CsKAuSb in P21/m | r2SCAN+rVV10 | electron effective mass along the b axis 0.22 mₑ | electron effective mass at 2° from the a axis 0.50 mₑ | conduction-band effective mass at 2° from the normal to the (001) plane 1.5 mₑ